First-principles data

r2SCAN meta-GGA gives scheelite holmium orthovanadate a high-frequency dielectric constant ε<sub>∞</sub> of 4.66, a lowest optic-mode frequency ω<sub>opt</sub>,min of 117 1/cm, a max. Gamma-point phonon frequency (incl. LO/TO splitting) of 920 1/cm and a width of the negative-permittivity region between 770 and 1250 cm⁻¹ of 109 1/cm. r2SCAN meta-GGA gives P2 Sb1 Se6 Tl1 in P2<sub>1</sub> a high-frequency dielectric constant ε<sub>∞</sub> of 8.59. r2SCAN meta-GGA predicts that As1 Cs8 F21 Hf4 in P3m1 has a high-frequency dielectric constant ε<sub>∞</sub> of 2.69, a lowest optic-mode frequency ω<sub>opt</sub>,min of 26 1/cm, a max. Gamma-point phonon frequency (incl. LO/TO splitting) of 579 1/cm, a greatest of the three principal refractive indices of 1.78 and a largest principal Born effective charge of Hf of 9.95 e. r2SCAN meta-GGA gives F1 H1 Li2 in Pmc2<sub>1</sub> a high-frequency dielectric constant ε<sub>∞</sub> of 2.28, a frequency of the lowest Γ-point optical mode of 128 1/cm, a max. Gamma-point phonon frequency (incl. LO/TO splitting) of 1141 1/cm and a mean wavenumber of the polar vibrational modes of 433 1/cm. r2SCAN meta-GGA gives lithium hydrogen sulfide in Cc a high-frequency dielectric constant ε<sub>∞</sub> of 2.99, a frequency of the lowest Γ-point optical mode of 133 1/cm, a max. Gamma-point phonon frequency (incl. LO/TO splitting) of 2648 1/cm and a mean wavenumber of the polar vibrational modes of 300 1/cm. r2SCAN meta-GGA gives beryllium metaphosphate in C2/m a high-frequency dielectric constant ε<sub>∞</sub> of 2.03. r2SCAN meta-GGA gives CsAlO2 in Fd-3m a high-frequency dielectric constant ε<sub>∞</sub> of 3.08, a frequency of the lowest Γ-point optical mode of 71 1/cm and a max. Gamma-point phonon frequency (incl. LO/TO splitting) of 924 1/cm. r2SCAN meta-GGA predicts that ZnThN2 in R-3m has a high-frequency dielectric constant ε<sub>∞</sub> of 6.14. r2SCAN meta-GGA gives Li1 O2 Tl1 in R-3m a high-frequency dielectric constant ε<sub>∞</sub> of 5.01, a lowest optic-mode frequency ω<sub>opt</sub>,min of 21 1/cm, a max. Gamma-point phonon frequency (incl. LO/TO splitting) of 508 1/cm and an in-phase vibration frequency of Li and its periodic replicas of 245 1/cm. r2SCAN meta-GGA gives Ga2 O6 Sr1 Th1 in R3 a high-frequency dielectric constant ε<sub>∞</sub> of 4.42, a frequency of the lowest Γ-point optical mode of -72 1/cm and a max. Gamma-point phonon frequency (incl. LO/TO splitting) of 728 1/cm. r2SCAN meta-GGA predicts that Cd1 S4 Sb2 in R-3m has a high-frequency dielectric constant ε<sub>∞</sub> of 12.37. r2SCAN meta-GGA gives zinc-blende lithium fluoride in F-43m a high-frequency dielectric constant ε<sub>∞</sub> of 1.84. Measurements on LiF (cubic, Fm-3m) find an electronic permittivity of 1.9.